Calculated properties

According to LDA on r²SCAN+rVV10 geometries, a freestanding (100)-oriented ZrO2 thin film 6 cation layers thick, cut from the ferroelectric orthorhombic Pca2_1 phase (polar axis ∥ c, uncapped, 1×2 cell, Zr-site Zn doping in the first subsurface cation plane, 1 Zn and 1 O vacancy per 51 Å²) (remark: not checked against measurements) has a Zn incorporation energy (source: wurtzite ZnO, sink: monoclinic ZrO2) of 0.783 eV per Zn and a doping-induced shift of the dopant-side vacuum level relative to the far-side vacuum level of 0.17 eV.
At the r²SCAN+rVV10 level, a freestanding Hf0.5Zr0.5O2 membrane with (001) faces and 6 cation layers, derived from the monoclinic P21/c polymorph (2×1 cell with Hf and Zr in alternating planes, unpassivated surfaces, 1 Zn replacing Hf and 1 O vacancy per 53-Å² cell, dopants in the outer cation layer at the side with the lower vacuum level before doping) (remark: not checked against measurements) shows a Zn incorporation energy (source: wurtzite ZnO, sink: monoclinic HfO2) of -0.281 eV per Zn and a vacuum-level step of the doped film minus that of the undoped film (each as the originally higher-level face minus the other) of 0.04 eV.
At the LDA on r²SCAN+rVV10 geometries level, an unsupported (110) slab of rutile SnO2 (space group P42/mnm) containing 6 cation layers (2×1, no adsorbates, 1 Zn_Sn + 1 V_O / 43 Å², dopants mid-film) (remark: not checked against measurements) shows a solution energy (taking up wurtzite ZnO and giving off rutile SnO2) of 2.242 eV per Zn and an absolute change on doping in the vacuum-level difference between the two faces of 0.00 eV.